DFT results

Within r2SCAN meta-GGA, orthorhombic N4Si3 (Pmn21, no. 31) is found to have a theoretical density of 3.22 g/cm^3, an energy relative to competing phases of 131 meV per atom and an E_coh of 5.89 eV atom⁻¹. As measured, N4Si3 (phase not stated) has a density of 3190 kg/m³ (298 K). As measured, N4Si3 (α, P31c) has a cohesive energy of 3993.2 kJ/mol.
hexagonal BSc (P-6m2, no. 187) was studied in r2SCAN meta-GGA, where its theoretical density equals 3.42 g/cm^3, its energy relative to competing phases equals 10 meV per atom, its E_coh equals 5.78 eV atom⁻¹ and its electronic DOS g(EF) equals 0.42 per eV per atom.
trigonal GaInS (P3m1, no. 156) was studied in r2SCAN+rVV10, where its theoretical density equals 5.58 g/cm^3, its energy relative to competing phases equals 198 meV per atom, its E_coh equals 3.24 eV atom⁻¹ and its electronic DOS g(EF) equals 0.28 per eV per atom.
CoGaGe2 (I4/mmm) was studied in r2SCAN meta-GGA, where its theoretical density equals 7.25 g/cm^3, its energy relative to competing phases equals 106 meV per atom, its E_coh equals 3.83 eV atom⁻¹ and its electronic DOS g(EF) equals 0.44 per eV per atom.
Within r2SCAN meta-GGA, cubic O4Ru (I-43m, no. 217) is found to have a theoretical density of 3.05 g/cm^3 and an E_coh of 4.20 eV atom⁻¹. Measurements on O4Ru (brown) find a density of 3.29 g/cm³.
Within r2SCAN meta-GGA, monoclinic Ba2GaO3 (P21/c, no. 14) is found to have a theoretical density of 5.62 g/cm^3, an energy relative to competing phases of 30 meV per atom and an E_coh of 5.09 eV atom⁻¹.
tetragonal Sn5Te4 (I4/m, no. 87) was studied in r2SCAN+rVV10, where its theoretical density equals 6.44 g/cm^3, its energy relative to competing phases equals 181 meV per atom, its E_coh equals 3.11 eV atom⁻¹ and its electronic DOS g(EF) equals 0.34 per eV per atom.
Within r2SCAN meta-GGA, CoPd4Ga3 (Pbam) is found to have a theoretical density of 10.16 g/cm^3, an energy relative to competing phases of 86 meV per atom, an E_coh of 4.19 eV atom⁻¹ and an electronic DOS g(EF) of 0.35 per eV per atom.
Mn6CoOs2 (C2/m) was studied in r2SCAN meta-GGA, where its theoretical density equals 10.72 g/cm^3, its energy relative to competing phases equals 83 meV per atom, its E_coh equals 4.55 eV atom⁻¹ and its electronic DOS g(EF) equals 0.71 per eV per atom.
Within r2SCAN meta-GGA, orthorhombic GaHf3In2 (Pmm2, no. 25) is found to have a theoretical density of 11.37 g/cm^3, an energy relative to competing phases of 45 meV per atom, an E_coh of 4.78 eV atom⁻¹ and an electronic DOS g(EF) of 0.53 per eV per atom.
triclinic FTa (P-1, no. 2) was studied in r2SCAN meta-GGA, where its theoretical density equals 10.66 g/cm^3, its energy relative to competing phases equals 103 meV per atom, its E_coh equals 6.41 eV atom⁻¹ and its electronic DOS g(EF) equals 0.45 per eV per atom.
orthorhombic As4BaCo2Nb2 (Pmna, no. 53) was studied in r2SCAN meta-GGA, where its theoretical density equals 6.11 g/cm^3, its energy relative to competing phases equals 65 meV per atom, its E_coh equals 4.62 eV atom⁻¹ and its electronic DOS g(EF) equals 0.32 per eV per atom.
Within r2SCAN meta-GGA, A15 Nb is found to have a theoretical density of 8.34 g/cm^3, an E_coh of 6.33 eV atom⁻¹ and an electronic DOS g(EF) of 1.29 per eV per atom. In experiments on Nb (Im-3m), the cohesive energy is 7.57 eV per atom (tabulated as surface binding energy, taken equal to cohesive energy). In experiments on Nb (cubic, Im-3m), the density is 8.55 g/cm³.
Within r2SCAN meta-GGA, Cu2Ni2Fe5O12 (C2/m) is found to have a theoretical density of 5.43 g/cm^3 and an E_coh of 4.83 eV atom⁻¹.
Within r2SCAN+U, monoclinic Co2F7La (P21/c, no. 14) is found to have a theoretical density of 5.34 g/cm^3 and an energy relative to competing phases of 81 meV per atom.
cubic Co4Fe3Hf (Im-3m, no. 229) was studied in r2SCAN meta-GGA, where its theoretical density equals 9.67 g/cm^3, its energy relative to competing phases equals 100 meV per atom, its E_coh equals 5.08 eV atom⁻¹ and its electronic DOS g(EF) equals 0.39 per eV per atom.
monoclinic MnMoSb2 (P21/m, no. 11) was studied in r2SCAN meta-GGA, where its theoretical density equals 8.05 g/cm^3, its energy relative to competing phases equals 88 meV per atom, its E_coh equals 3.52 eV atom⁻¹ and its electronic DOS g(EF) equals 0.23 per eV per atom.
Na21CaZr12O35(NO2) (Cm) was studied in HSE06 hybrid DFT, where its theoretical density equals 4.01 g/cm^3 and its energy relative to competing phases equals 48 meV per atom.
Within r2SCAN+rVV10, tetragonal ErO6SeY (I41cd, no. 110) is found to have a theoretical density of 6.49 g/cm^3 and an energy relative to competing phases of -6 meV per atom.
monoclinic CuW (P2/m, no. 10) was studied in r2SCAN meta-GGA, where its theoretical density equals 14.90 g/cm^3, its energy relative to competing phases equals 59 meV per atom, its E_coh equals 5.87 eV atom⁻¹ and its electronic DOS g(EF) equals 0.35 per eV per atom.
Sr2NiO4 (I4/mmm) was studied in r2SCAN meta-GGA, where its theoretical density equals 5.57 g/cm^3, its energy relative to competing phases equals 56 meV per atom, its E_coh equals 4.99 eV atom⁻¹ and its electronic DOS g(EF) equals 0.63 per eV per atom.
tetragonal HgS4Y2 (I-4m2, no. 119) was studied in r2SCAN+rVV10, where its theoretical density equals 5.24 g/cm^3, its energy relative to competing phases equals 52 meV per atom and its E_coh equals 4.86 eV atom⁻¹.
Within DFT (PBEsol), tetragonal AgMnPd4 (P4/mmm, no. 123) is found to have a theoretical density of 11.07 g/cm^3, an energy relative to competing phases of 12 meV per atom and an electronic DOS g(EF) of 0.74 per eV per atom.
tetragonal Pd7RhS4Se4 (P-4, no. 81) was studied in r2SCAN meta-GGA, where its theoretical density equals 7.19 g/cm^3, its energy relative to competing phases equals 57 meV per atom and its E_coh equals 3.89 eV atom⁻¹.